Simulation summary

Crystal & Space group & Method & Distance between the nearest selenium and fluorine atoms [Å] & Distance between the nearest copper and fluorine atoms [Å] \\
\hline
Cu1 F6 Se1 & P$\bar{1}$, #2 & DFT (r2SCAN) & 1.89 & 1.93 \\